{"formula": "K2MgI4", "sg": "No. 65", "xc": "DFT (r2SCAN)", "mh* (harmonic average over directions) [m₀]": 0.989, "polycrystalline shear modulus in the Voigt-Reuss-Hill approximation [GPa]": 6.45, "polycrystalline Young's modulus (Hill) [GPa]": 16.14, "Poisson's ratio (Voigt–Reuss–Hill average)": 0.250, "polycrystalline P-wave velocity [km s⁻¹]": 2.491}